r²SCAN+rVV10 gives a (0001) slab of molybdenum sulfoselenide (MoSeS) [P-3m1, no. 164] (remark: edges about 0.7 eV deeper on a face of like energy) a semilocal electron affinity of 4.00 eV and a semilocal ionisation energy of 4.79 eV. r²SCANh predicts that Bi16 Lu15 O48 Rh1 [R3, no. 146] has a calculated band gap with spin-orbit coupling of 2.92 eV, a density of 9.40 g/cm³ and an energy above competing phases of 54 meV/atom. r2SCAN gives Ge1 Sr1 Te2 [R-3m, no. 166] a magnetic moment of 0.00 μB per atom. r2SCAN gives Hf2Ti2N3 [C2/m] a magnetic moment of 0.00 μB per atom. r2SCAN gives a Cd1 Mg2 S3(001) slab [I4/mmm, no. 139] a surface energy of 0.43 J/m². r2SCAN gives a neutral oxygen vacancy (V(O)) in As6 O25 Sn5 [R-3, no. 148] a change of the net moment by a vacancy of 0.00 μB. r²SCAN+rVV10 gives Ge1 Li1 S3 Y1 [P2₁/m, no. 11] a volume of 23.1 Å³ per atom. r2SCAN predicts that Mg1 Pd1 Tb1 [P-62m, no. 189] has a volume of 21.6 Å³ per atom. r2SCAN predicts that C1 Nb1 Ta1 [Pca2₁, no. 29] has a volume of 13.9 Å³ per atom. r2SCAN predicts that CsLuO2 [I-42d] has a magnetic moment of 0.00 μB per atom. r2SCAN gives a neutral niobium vacancy (V(Nb)) in B2 Nb2 Os1 [P4/mnc, no. 128] (Nb-rich) a formation energy of 3.43 eV. r2SCAN gives Ni5Sb4O15 [P-3] a volume of 10.6 Å³ per atom.